the AlSb/Al$_x$Ga$_{1-x}$Sb (x = 0.0625) heterojunction grown on GaSb(001) was studied in HSE06 + spin-orbit coupling, where its conduction band step from AlSb to Al$_{0.0625}$Ga$_{0.9375}$Sb equals -0.401 eV, its valence band step from Al$_{0.0625}$Ga$_{0.9375}$Sb to AlSb equals -0.415 eV, its calculated band gap of AlSb equals 1.46 eV and its calculated band gap of Al$_{0.0625}$Ga$_{0.9375}$Sb equals 0.640 eV.